Simulation summary

Crystal  System  Functional  Remark  Ea (from the adsorbed state) [eV]  ΔETS vs. isolated reactants [eV]  Reverse activation energy relative to the adsorbed products [eV]
α-quartz SiO2(0001) with a geminal silanol density of 9.7 nm⁻²  etch step (*O)SiF3 + ClF3(g) → *OClF2 + SiF4(g) (ClF3 breaking the last Si-O back bond; once the site has reacted with 1 HF), cell area 1.44 nm²  RPBE//r2SCAN+rVV10  r2SCAN+rVV10 missed its lab check on barriers; a lower path may exist  2.13  2.04  2.02